Simulation summary

Compound	Symmetry	System	Method	Remark	Specific surface energy [J/m2]
(11-20)-oriented rhombohedral Pt2NiAg surface	R-3m, #166	6.8 Å film	PET-OMat-S (machine-learned potential)	-	1.69
HfN	P63/mmc	(10-10) surface, 10.8 Å film	r2SCAN+D3(BJ)	doubtful: it includes the strain energy of another functional's geometry	2.60
(100)-oriented orthorhombic RhPd5 surface	Cmmm, #65	7.7 Å film	SG4	doubtful: it includes the strain energy of another functional's geometry	2.06
(010)-oriented orthorhombic CoSn4 surface	Ccce, #68	23.0 Å film	GGA-PBEsol	-	0.58
Rb2PdF3Br	Amm2	(110) surface, 9.0 Å film	vdW-DF3-opt1	doubtful: it includes the strain energy of another functional's geometry	0.35
(100)-oriented monoclinic Nb2Rh5Pt5 surface	C2/m, #12	10.4 Å film	r²SCAN	-	2.38
(110)-oriented tetragonal ordered YGa0.2Al0.8 surface	P4/mmm, #123	7.5 Å film	r²SCAN	-	1.20
(100)-oriented orthorhombic SrZnGa2Sn surface	Imm2, #44	8.9 Å film	GGA-PBEsol	-	0.67
(11-20)-oriented rhombohedral AgRu surface	R-3m, #166	5.4 Å film	GGA-PBEsol	-	1.90
(110)-oriented tetragonal ordered Sr1.5Ca0.5Zn surface	P4/mmm, #123	10.9 Å film	vdW-DF3-opt1	doubtful: it includes the strain energy of another functional's geometry	0.58
(110)-oriented tetragonal Sc4Ni5Zn surface	P4/mmm, #123	8.8 Å film	HSE	doubtful: it includes the strain energy of another functional's geometry	1.29
Pd2AgSn	Fm-3m	(110) surface, 4.5 Å film	LDA	doubtful: it includes the strain energy of another functional's geometry	1.25
(001)-oriented orthorhombic MgLa3Al surface	Cmcm, #63	10.9 Å film	r²SCAN	-	0.77
(100)-oriented monoclinic InAl5As6 surface	C2, #5	18.3 Å film	GGA-PBEsol	-	0.80
(100)-oriented monoclinic CoVO4 surface	C2/m, #12	5.5 Å film	HSE	-	0.68
(001)-oriented monoclinic Nb2VC2 surface	C2/m, #12	22.1 Å film	GGA-PBEsol	-	2.87
(11-20)-oriented rhombohedral Sr2PtAl surface	R3m, #160	4.3 Å film	HSE	doubtful: it includes the strain energy of another functional's geometry	0.58
(010)-oriented orthorhombic Sc2HfNiCu2Al3 surface	Amm2, #38	17.9 Å film	GGA-PBEsol	-	1.90
(0001)-oriented hexagonal Ru3Co surface	P63/mmc, #194	6.2 Å film	SevenNet-l3i5 (machine-learned potential)	-	2.80
(001)-oriented orthorhombic FeRh2Al8 surface	Immm, #71	16.0 Å film	MACE-MPA-0 (machine-learned potential)	not the ground state	1.46
(10-10)-oriented trigonal Ta4W2Mo3 surface	P-3m1, #164	15.6 Å film	SevenNet-l3i5 (machine-learned potential)	-	3.28
(100)-oriented orthorhombic AuAg surface	Pmma, #51	11.9 Å film	MACE-MPA-0 (machine-learned potential)	-	0.65
(100)-oriented tetragonal ZrAu2Al2 surface	P4/nmm, #129	8.1 Å film	r²SCAN	-	1.51
(001)-oriented monoclinic CsTiTe2 surface	C2/c, #15	11.8 Å film	BEEF-vdW	doubtful: it includes the strain energy of another functional's geometry	0.47